{"formula": "Ag at the Σ7 (111) twist grain boundary in fcc Cu", "case": "substituting for Cu, 0.86 solute atoms per nm²", "xc": "DFT (r2SCAN)", "remark": "the solute changed the boundary's structure", "shortest Ag–Cu interatomic distance [Å]": 2.43, "Bader partial charge on the Ag solute [e]": -0.12, "grain boundary expansion relative to the clean boundary, measured along the boundary normal [Å]": 0.03}